compound & space group & case & method & remark & ¹³⁹La isotropic hyperfine coupling constant [MHz] & anisotropic HF constant b of ¹³⁹La (defined by A∥ = a + 2b) [MHz] \\
\hline
hexagonal lanthanum oxide & P-3m1 & Ni_La, charge +1, spin 2, about Cs symmetry, nucleus: La with 7 O at 2.32 to 2.68 Å, 5.97 Å from the atom with the most spin & HSE06 & hardly checked against measurements for such a metal; a lower, rearranged state exists; the isotropic part lacks core polarization & 0.01 & 6.97 \\